the reaction Ru(dmbd)(CO)3* → Ru(CO)3* + dmbd* on Al-terminated RuAl(100) precovered with 22.3 Ru per nm² (1.61 nm² cell, dmbd: 2,3-dimethylbutadiene) was studied in RPBE//rev-vdW-DF2 (remark: an adsorbed state may be short-lived; it may split as it lands; the surface itself rearranges; may include the slab's own magnetism; the layer rearranges into a higher form than its reference, and a lower one may exist; the search may have missed a lower arrangement of the layer; no saddle was found on the path), where its energy of the highest point on the proposed path relative to the adsorbed reactant equals 0.57 eV.
*MoCl5 → *MoCl4 + *Cl on Mo(321) predosed with chlorine to 7.2 atoms nm⁻² (periodic surface cell of 1.11 square nanometres) was studied in r2SCAN+rVV10//rev-vdW-DF2 (remark: the same calculation in rev-vdW-DF2 missed its lab check on clean surfaces' barriers; the layer rearranges into a higher form than its reference, and a lower one may exist; the barrier may be too high, as the path starts above the reactants' lowest state; no saddle was found on the path), where its energy of the highest point on the proposed path relative to the adsorbed reactant equals 0.21 eV.
the reaction Ru(cymene)(chd)* → Ru(cyclo[CH2CHCHCHCHCH])(cymene)* + H* on Ru(10-15) precovered with 11.8 H per nm² (1.69 nm² cell, chd: 1,3-cyclohexadiene, cymene: p-cymene) was studied in RPBE//rev-vdW-DF2 (remark: an adsorbate's ring lies on the surface, and has nearly left its metal; an adsorbed state may be short-lived; it may split as it lands; no saddle, as the path falls straight to the products; the reactant is unbound in this method, so this means little), where its energy of the highest point on the proposed path relative to the adsorbed reactant equals 0.18 eV.
Within r2SCAN+rVV10//rev-vdW-DF2, the reaction Al(dmap)I2* → Al(dmap)I* + I* on Al-terminated NiAl(100) (dmap: 1-dimethylamino-2-propoxide) (remark: the same calculation in rev-vdW-DF2 missed its lab check; no saddle, as the path falls straight to the products) is found to have an energy of the highest point on the proposed path relative to the adsorbed reactant of 0.05 eV and an energy of the highest point on the proposed path relative to the gas-phase reactant of -3.03 eV.
the reaction Co(CH3CH(CH2)CH3)(tmeda)Cl* → Co(tmeda)Cl* + CH3CH(CH2)CH3* on Al/Co-terminated CoAl(110) (tmeda: tetramethylethylenediamine) was studied in RPBE//rev-vdW-DF2 (remark: a bond is so stretched that an adsorbate may be little more than its pieces; no saddle was found on the path; further bonds break past the saddle), where its energy of the highest point on the proposed path relative to the adsorbed reactant equals 0.34 eV.
Within RPBE//rev-vdW-DF2, Al(CH3)3* → Al(CH3)2* + CH3* on PF3-precovered (2.9 nm⁻²) Al/Ir-terminated IrAl(110) (periodic surface cell of 1.02 square nanometres) (remark: a bond is so stretched that an adsorbate may be little more than its pieces; an adsorbed state may be short-lived; no saddle, as the path falls straight to the products; the reactant is unbound in this method, so this means little) is found to have an energy of the highest point on the proposed path relative to the adsorbed reactant of 0.17 eV.
the reaction Si2H6* → 2 SiH3* on Ni/Si-terminated NiSi(111) precovered with 1.9 (EtCp) per nm² (periodic surface cell of 1.54 square nanometres) was studied in RPBE//rev-vdW-DF2 (remark: the barrier may be far too high, as the top wasn't joined to the reactant; no saddle, as the path falls straight to the products; the reactant is unbound in this method, so this means little), where its energy of the highest point on the proposed path relative to the adsorbed reactant equals 0.97 eV.
Within optB88-vdW//rev-vdW-DF2, HI* + * → H* + I* on Si-terminated CoSi2(111), with * a surface site (remark: the same calculation in rev-vdW-DF2 missed its lab check; probably too high; no saddle, as the path falls straight to the products) is found to have an energy of the highest point on the proposed path relative to the adsorbed reactant of 0.12 eV and an energy of the highest point on the proposed path relative to the gas-phase reactant of -0.22 eV.